Computed values

mBEEF run on Al4GaInAs6 in P3m1 finished: theoretical largest energy gap near the Fermi level = 0.970 eV, theoretical E_LUMO − E_HOMO = 0.970 eV
evGW0@r2SCAN run on stannite SnZnCu2S4 finished: theoretical largest energy gap near the Fermi level = 0.518 eV, theoretical E_LUMO − E_HOMO = 0.518 eV
r2SCAN+D3(BJ)-ATM run on RhLiNa2Cl6 in R3 finished: theoretical largest energy gap near the Fermi level = 2.313 eV, theoretical E_LUMO − E_HOMO = 2.313 eV
HSE run on In2Ga3AlAs6 in P2, neutral In vacancy, 24-atom cell finished: theoretical largest energy gap near the Fermi level = 0.711 eV, theoretical E_LUMO − E_HOMO = 0.000 eV
HSE run on CuAu-ordered InCuS2 finished: theoretical largest energy gap near the Fermi level = 1.130 eV, theoretical E_LUMO − E_HOMO = 1.130 eV; vs expt.: InCuS2 (chalcopyrite, I-42d): band gap = 1.5 eV
LDA run on GeSi2 in P2/m finished: theoretical largest energy gap near the Fermi level = 0.436 eV, theoretical E_LUMO − E_HOMO = 0.436 eV
r2SCANh run on Mn2MgCl6 in C2/m, neutral V_Mn center, supercell size: 36 atoms (remark: not the ground state) finished: theoretical largest energy gap near the Fermi level = 2.204 eV, theoretical E_LUMO − E_HOMO = 0.936 eV, cell spin magnetic moment = 33 μ_B, largest local magnetic moment (spin contribution) = 4.592 μ_B
HSEsol run on HfGeO4 in I41/a finished: theoretical largest energy gap near the Fermi level = 6.069 eV, theoretical E_LUMO − E_HOMO = 6.069 eV
HSE run on Ga3In5As8 in P3m1 finished: theoretical largest energy gap near the Fermi level = 0.445 eV, theoretical E_LUMO − E_HOMO = 0.445 eV
HSE run on InBi2S4I in C2/m, Sb_S center (next to 1 Bi and 2 In), substitution level 1/24 finished: theoretical largest energy gap near the Fermi level = 0.752 eV, theoretical E_LUMO − E_HOMO = 0.538 eV, cell spin magnetic moment = 1 μ_B, largest local magnetic moment (spin contribution) = 0.203 μ_B
HSE run on PbHgSSe in P3m1, Sb substituting for Pb, 11.1% Sb finished: theoretical largest energy gap near the Fermi level = 1.213 eV, theoretical E_LUMO − E_HOMO = 0.000 eV
DD-r2SCANH run on Ac2SH4 in R-3m finished: theoretical largest energy gap near the Fermi level = 4.045 eV, theoretical E_LUMO − E_HOMO = 4.045 eV
PBE0 run on MnAg3P2O8 in P-1, neutral V_O center (site 1 of 4), supercell size: 42 atoms finished: theoretical largest energy gap near the Fermi level = 2.714 eV, theoretical E_LUMO − E_HOMO = 2.714 eV, cell spin magnetic moment = 12 μ_B, largest local magnetic moment (spin contribution) = 4.258 μ_B
HSE run on ilmenite-type ZnTiO3 in R-3, As substituting for Zn, 1 in 8 finished: theoretical largest energy gap near the Fermi level = 2.435 eV, theoretical E_LUMO − E_HOMO = 0.439 eV, cell spin magnetic moment = 1 μ_B, largest local magnetic moment (spin contribution) = 0.630 μ_B; vs expt.: undoped ZnTiO3 (R-3): band gap = 3.1 eV
r²SCAN run on LaK2O6At in Fm-3m, I_At center, substitution level 1/4 finished: theoretical largest energy gap near the Fermi level = 1.353 eV, theoretical E_LUMO − E_HOMO = 1.167 eV
HSE06+D3(BJ) run on Sn3ZrS6Se2 in P3m1, Te_Se center (next to 3 Zr), substitution level 1/6 finished: theoretical largest energy gap near the Fermi level = 0.659 eV, theoretical E_LUMO − E_HOMO = 0.659 eV